Computed values

## CoAuTe2 (R-3m)
r2SCAN results
net magnetization: 0.01 μ_B/atom

## Cu2AlF6 (Pnnm)
r2SCAN results
net magnetization: 0.11 μ_B/atom

## KBeTiS3 (Cmcm)
r2SCAN results
net magnetization: 0.17 μ_B/atom

## Na2LiTiCl6 (P1)
r2SCAN+U results
net magnetization: 0.10 μ_B/atom

## ordered Sr3In0.5Ga0.5 (I4/mmm)
r2SCAN results
net magnetization: 0.07 μ_B/atom

## KBaAmO4 (I4mm)
r2SCAN results
net magnetization: 0.00 μ_B/atom

## Na2CoPdO4 (P2/m)
r2SCAN+U results
net magnetization: 0.12 μ_B/atom

## Sr6ScCr(BO3)6 (R-3)
r2SCAN+U results
net magnetization: 0.09 μ_B/atom

## Cu2UO2(PO4)2 (C2/m)
r2SCAN+U results
net magnetization: 0.00 μ_B/atom

## Sr2CeNpP4 (P2/m)
r2SCAN+rVV10 results
net magnetization: 0.00 μ_B/atom

## BaCrSn2Cl8 (P-1)
r2SCAN+U+rVV10 results
net magnetization: 0.00 μ_B/atom

## CuNpO2(TeO3)2 (P-1)
r2SCAN+U+rVV10 results
net magnetization: 0.00 μ_B/atom